{"compound": "SiO2 on the {0001} faces of 4H-SiC", "system": "added P atom (bonded to 3 C at 1.89 to 1.91 Å; 0.6 Å into the 4H-SiC from the interface at the Si face (0001) of 4H-SiC) at a Si dangling bond (backed by three C) with P in place of the Si (charge 0; 0.6 Å into the 4H-SiC from the interface at the Si face (0001) of 4H-SiC) in a stack", "method": "HSE06", "remark": "one small model of the interface", "intrinsic-atomic-orbital (IAO) charge of P (ground state) [e]": 0.55}